{"compound": "PtIrTe₆", "space_group": "R3̄, #148", "method": "r2SCAN+rVV10", "elastic constant C15 [GPa]": -0.3}
{"compound": "La2AgAuZn4", "space_group": "Amm2", "method": "r2SCAN", "elastic constant C44 [GPa]": 10.1, "elastic constant C55 [GPa]": 30.5, "elastic constant C66 [GPa]": 32.5}